{"formula": "SrMnF6", "sg": "R-3m", "case": "(11-20)-oriented surface, t_film = 3.6 Å", "xc": "PBEsol+U", "VBM depth below vacuum [eV]": 8.66}
{"formula": "silver tetrachloroaurate", "case": "neutral Cl-on-Au antisite defect (Cl_Au) in a sheet, 36 atoms per supercell", "xc": "r2SCAN+D3(BJ)-ATM", "VBM depth below vacuum [eV]": 7.08}
{"formula": "Rb5Cl4I", "sg": "C2/m", "case": "(100)-oriented surface, t_film = 13.6 Å", "xc": "PBEsol", "VBM depth below vacuum [eV]": 4.41}
{"formula": "Sr2Sn", "sg": "Pnma", "case": "(001)-oriented surface, t_film = 15.0 Å", "xc": "PBEsol", "VBM depth below vacuum [eV]": 2.54}
{"formula": "InGa4AsSb4", "sg": "Imm2", "case": "(100)-oriented surface, t_film = 4.3 Å", "xc": "r2SCAN", "VBM depth below vacuum [eV]": 5.12}
{"formula": "CdZnSeTe", "sg": "Cc", "case": "(010)-oriented surface, t_film = 12.9 Å", "xc": "PBEsol", "VBM depth below vacuum [eV]": 5.41}
{"formula": "YAuO", "sg": "P4/nmm", "case": "(100)-oriented surface, t_film = 5.7 Å", "xc": "PBEsol", "VBM depth below vacuum [eV]": 3.63}
{"formula": "KTlI2", "sg": "R-3m", "case": "(11-20)-oriented surface, t_film = 9.8 Å", "xc": "r2SCAN", "VBM depth below vacuum [eV]": 5.47}